Computed values

C8H4ClNO2Te in P21/c | r²SCAN+rVV10 | minimum Te–Cl interatomic distance 2.52 angstrom
Ti6WZn5 in Cmmm | r2SCAN meta-GGA | minimum Ti–Zn interatomic distance 2.67 angstrom | minimum Ti–W interatomic distance 2.69 angstrom